Simulation summary

Formula; Symmetry; System; Method; Near-Fermi-level density of states (DOS, window half-width ≈ 0.4 eV) [states/eV per atom]
Mn3Nb2Ta; P4/mmm; neutral H in an interstitial position, cell size N_atoms = 24; HSE12s; 0.258
AlFe4Si3; P4/mmm; In at the Al position, 1 of 4 replaced; r²SCAN+SOC; 0.451